Calculated properties

- CdSb2 (I4122), at a temperature of 300 K: r²SCAN+rVV10 median free path (heat carriers) 44 nm, median speed (heat carriers) 1.5 km/s, median lifetime (heat carriers) 23 ps
- Sc2TeS2 (Immm), at a temperature of 300 K: r²SCAN+rVV10 median free path (heat carriers) 28 nm, median speed (heat carriers) 2.7 km/s, median lifetime (heat carriers) 12 ps
- Cu2SiSe3 (Cmc21), at a temperature of 300 K: r²SCAN median free path (heat carriers) 170 nm, median speed (heat carriers) 2.2 km/s, median lifetime (heat carriers) 58 ps
- Ba2FeNbO6 (P63/mmc), at a temperature of 600 K: r²SCAN+U median free path (heat carriers) 14 nm, median speed (heat carriers) 3.0 km/s, median lifetime (heat carriers) 3.5 ps
- AuInS (P21/c), at a temperature of 600 K: r²SCAN median free path (heat carriers) 45 nm, median speed (heat carriers) 1.6 km/s, median lifetime (heat carriers) 24 ps
- MgCd2O3 (P-3m1), at a temperature of 300 K: r²SCAN median free path (heat carriers) 17 nm, median speed (heat carriers) 2.7 km/s, median lifetime (heat carriers) 7.2 ps
- LaSbO4 (P21/c), at a temperature of 300 K: r²SCAN median free path (heat carriers) 19 nm, median speed (heat carriers) 2.1 km/s, median lifetime (heat carriers) 8.7 ps
- Ag2Al2Se3S (C2), at 300 K: r²SCAN median free path (heat carriers) 4.5 nm, median speed (heat carriers) 1.4 km/s, median lifetime (heat carriers) 3.8 ps
- chalcopyrite AgAlTe2, at a temperature of 300 K: r²SCAN+rVV10 median free path (heat carriers) 48 nm, median speed (heat carriers) 1.6 km/s, median lifetime (heat carriers) 26 ps
- NiHfF6 (R-3), at 300 K: r²SCAN+U median free path (heat carriers) 14 nm, median speed (heat carriers) 2.4 km/s, median lifetime (heat carriers) 5.7 ps
- FeSbO4 (Cmmm), at a temperature of 600 K: r²SCAN+U median free path (heat carriers) 22 nm, median speed (heat carriers) 3.9 km/s, median lifetime (heat carriers) 5.2 ps
- InCrSe3 (Pnma), at a temperature of 600 K: r²SCAN+rVV10 median free path (heat carriers) 29 nm, median speed (heat carriers) 1.6 km/s, median lifetime (heat carriers) 18 ps
- ZrTeS2 (P21/m), at a temperature of 600 K: r²SCAN+rVV10 median free path (heat carriers) 25 nm, median speed (heat carriers) 2.3 km/s, median lifetime (heat carriers) 9.4 ps
- SmVO4 (I41/amd), at 300 K: r²SCAN median free path (heat carriers) 44 nm, median speed (heat carriers) 3.4 km/s, median lifetime (heat carriers) 12 ps
- MgTiIr2 (Fm-3m), at a temperature of 600 K: r²SCAN median free path (heat carriers) 64 nm, median speed (heat carriers) 2.7 km/s, median lifetime (heat carriers) 24 ps
- Mn2InCr3Se8 (R-3m), at 300 K: r²SCAN median free path (heat carriers) 120 nm, median speed (heat carriers) 2.2 km/s, median lifetime (heat carriers) 44 ps
- RhSF (P3m1), at a temperature of 600 K: r²SCAN+rVV10 median free path (heat carriers) 27 nm, median speed (heat carriers) 3.3 km/s, median lifetime (heat carriers) 6.9 ps
- ScTe (P63/mmc), at a temperature of 300 K: r²SCAN median free path (heat carriers) 27 nm, median speed (heat carriers) 2.2 km/s, median lifetime (heat carriers) 9.6 ps
- Hf2TiNi2Rh2As4 (Pm), at a temperature of 600 K: r²SCAN median free path (heat carriers) 25 nm, median speed (heat carriers) 2.4 km/s, median lifetime (heat carriers) 8.3 ps
- CaY2Se4 (Imma), at a temperature of 300 K: r²SCAN+rVV10 median free path (heat carriers) 36 nm, median speed (heat carriers) 2.2 km/s, median lifetime (heat carriers) 17 ps
- InGeNbO6 (P42nm), at a temperature of 600 K: r²SCAN median free path (heat carriers) 17 nm, median speed (heat carriers) 3.5 km/s, median lifetime (heat carriers) 4.2 ps
- Ca2BrClF2 (P4mm), at a temperature of 300 K: r²SCAN+rVV10 median free path (heat carriers) 8.4 nm, median speed (heat carriers) 2.6 km/s, median lifetime (heat carriers) 3.4 ps
- Mg2NF (I41/amd), at 300 K: r²SCAN median free path (heat carriers) 59 nm, median speed (heat carriers) 5.2 km/s, median lifetime (heat carriers) 10 ps
- Na4UO5 (I4/m), at 600 K: r²SCAN median free path (heat carriers) 9.1 nm, median speed (heat carriers) 2.8 km/s, median lifetime (heat carriers) 3.6 ps
- YMgAlS4 (Imma), at a temperature of 300 K: r²SCAN median free path (heat carriers) 100 nm, median speed (heat carriers) 3.3 km/s, median lifetime (heat carriers) 28 ps
- Mg4Te3Se (P-4m2), at a temperature of 300 K: r²SCAN+rVV10 median free path (heat carriers) 92 nm, median speed (heat carriers) 2.0 km/s, median lifetime (heat carriers) 44 ps
- GdMn2O5 (Pbam), at a temperature of 300 K: r²SCAN+U median free path (heat carriers) 110 nm, median speed (heat carriers) 3.3 km/s, median lifetime (heat carriers) 24 ps
- Li2BaMg(PO4)2 (P-3), at a temperature of 300 K: r²SCAN median free path (heat carriers) 30 nm, median speed (heat carriers) 3.5 km/s, median lifetime (heat carriers) 7.2 ps
- Bi2Mg4O9 (P-3c1), at a temperature of 300 K: r²SCAN median free path (heat carriers) 95 nm, median speed (heat carriers) 3.2 km/s, median lifetime (heat carriers) 20 ps
- Ba2CuF6 (Cmce), at a temperature of 300 K: r²SCAN median free path (heat carriers) 3.2 nm, median speed (heat carriers) 1.8 km/s, median lifetime (heat carriers) 1.9 ps
- CaB2S4 (Cccm), at a temperature of 600 K: r²SCAN median free path (heat carriers) 8.2 nm, median speed (heat carriers) 3.5 km/s, median lifetime (heat carriers) 2.2 ps
- Th2N2Se (P-3m1), at a temperature of 600 K: r²SCAN median free path (heat carriers) 27 nm, median speed (heat carriers) 2.1 km/s, median lifetime (heat carriers) 13 ps